Calculated properties

r2SCAN meta-GGA run on Zn8CrSn3O2N10 (Pc) finished: E_f = -0.4 eV per atom